Computed values

When amorphous 40HfO2–15.5La2O3–31SrO–13.5Al2O3 (mol%) is calculated with r2SCAN with HSE06's shift (remark: a learned potential made the glass), the calculated optical gap E_opt from Tauc extrapolation is 5.425 eV and the refractive index n at λ = 633 nm is 1.914.
We ran r2SCAN with HSE06's shift on amorphous Hf53Zr47 oxide (remark: a learned potential made the glass) and found that its calculated optical gap E_opt from Tauc extrapolation is 5.161 eV and its refractive index n at λ = 633 nm is 2.145.